DFT results

PrHg(110) (Pm-3m)/Hf3Ge2(100) (P4/mbm) interface by r²SCAN+rVV10 → work of separation 2.38 J/m2, shortest interatomic distance across the interface 2.70 Å, contact potential difference (CPD) -0.133 eV
Pnma Cr3C2(001) on F-43m CdS(110) by r²SCAN+rVV10 (remark: this method failed a lab check: work of separation) → work of separation 2.12 J/m2